DFT results

crystal; symmetry; method; result
Sn6AuCu3; No. 166; HSE06; cell volume per atom 21.7 Å^3/atom
In4Ga2N3As3; P3m1; r2SCAN; "lattice parameter a 3.794 angstrom; unit cell dimension c 19.17 angstrom; density ρ 6.014 g/cc; mean NN distance 2.262 angstrom"